At the r2SCAN+SOC level, Zn₄Mg₃Se₇ (R3m) (remark: doubtful: it includes the strain energy of another functional's geometry) shows an energy of formation of -1.10 eV/atom.

At the DFT (PBEsol) level, CuMoO₄ (Cmmm) (remark: doubtful) shows an energy of formation of -1.42 eV/atom. When CuMoO4 (P-1) is measured, the formation enthalpy is -225 kcal/mol, or -1.63 eV/atom (298 K).